Computed values

HSE06 on r²SCAN geometries gives an O atom (neighbours Ga at 1.82 Å (which has 4 O), In at 2.05 Å (4 O), Zn at 2.17 Å (4 O); 3.08 Å from the defect) at an O vacancy holding one H (charge +1; as H on metal; the missing O was bonded to 2 In and 1 Ga; nearest metals Ga at 1.7 Å, In at 2.1 Å, Zn at 3.3 Å, In at 3.4 Å and In at 3.6 Å) in amorphous InGaZnO4 of low density (4.75 g/cm³) (remark: such values missed their lab check; a learned potential made the glass; includes a lasting rearrangement of the glass) a quadrupole coupling C_Q of ¹⁷O of 4.64 MHz and a field-gradient asymmetry η of 0.59.